the product complex of the gas-phase ligand exchange AlH(CH3)2 + Al(N(CH3)2)3 → Al(N(CH3)2)(CH3)2 + AlH(N(CH3)2)2 (singlet state) was studied in ωB97M-V//ωB97X-D3(BJ) (remark: not checked against measurements), where its relative enthalpy ΔH at 298 K (isolated reactants taken as zero) equals -246.7 kJ mol⁻¹.
Within PW6B95-D3(BJ)//ωB97X-D3(BJ), the reactant complex of the gas-phase abstraction Ru(CH2CHCHCH2)(PhEt) + O → Ru(cyclo[C(CH2CH2)CHCHCHCHCH])(CH2CHCHCH2) + OH (triplet; PhEt: ethylbenzene) (remark: not checked against measurements) is found to have a relative enthalpy ΔH at 298 K (isolated reactants taken as zero) of -206.2 kJ mol⁻¹.
Within r2SCAN-D4//ωB97X-D3(BJ), the product complex of the gas-phase abstraction Cu(iPr-amd) + NH2 → Cu(CH3CH(CH3)NC(CH3)NC(CH3)CH3) + NH3 (doublet; iPr-amd: N,N'-diisopropylacetamidinate) (remark: not checked against measurements) is found to have a relative enthalpy ΔH at 298 K (isolated reactants taken as zero) of -247.2 kJ mol⁻¹.
the pre-reaction complex of the gas-phase ligand exchange SiH₂I₂ + Al(C₂H₅)₃ → SiH₂ICH₂CH₃ + Al(C₂H₅)₂I (singlet state) was studied in r2SCAN-D4//ωB97X-D3(BJ) (remark: not checked against measurements), where its relative enthalpy ΔH at 298 K (isolated reactants taken as zero) equals -23.9 kJ mol⁻¹.